DFT results

We ran SCAN+rVV10 on orthorhombic Cr2MoCo5 (space group Cmmm) and found that its density of states within about 0.4 eV of the Fermi level is 1.182 states/eV per atom.

We ran PBEsol on a sulfur dopant on a tellurium site (S_Te) (site 3 of 3) in monoclinic Y8Sb3Te4 (space group C2/m) (substituted fraction x = 1/8) and found that its substitution energy is -1.30 eV.

When the (111) surface of Ca6Sn2O (space group Fm-3m) (11.2 Å film) is calculated with r2SCAN, the mean distance to the nearest neighbour is 2.634 Å, the distance between the film's outermost nuclei is 8.473 Å and the shortest distance between two atoms is 2.401 Å.

We ran HSE12s on the hexagonal MnAl5(10-10) surface (space group P-62m) (film 4.0 angstroms in thickness) and found that its calculated band gap is 0.00 eV.

We ran HSE06 on the (100) surface of SrRhZn (space group P4/nmm) (4.5 Å film) and found that its work function is 2.82 eV.

We ran HSE06 on an iron dopant on a manganese site (Fe_Mn) in orthorhombic Cd2MnHgTe4 (space group Pmm2) (substituted fraction x = 1/4) and found that its calculated widest gap near the Fermi level is 1.423 eV, its calculated gap between filled and empty levels is 1.423 eV, its net spin moment of the cell is 1 μB and its largest spin moment on one atom is 4.601 μB.

When a zinc dopant on a germanium site (Zn_Ge) (site 1 of 2) in tetragonal HfCo4Ge6 (space group I-42m) (substituted fraction x = 1/18) is calculated with HSE06, the substitution energy is -0.11 eV.

We ran HSE12s on the neutral gallium vacancy (V_Ga) (4-fold site) in tetragonal Ca2Pd4Ga3Sn (space group P-4m2) (calculated in a cell of 30 atoms) and found that its density of states within about 0.4 eV of the Fermi level is 0.403 states/eV per atom.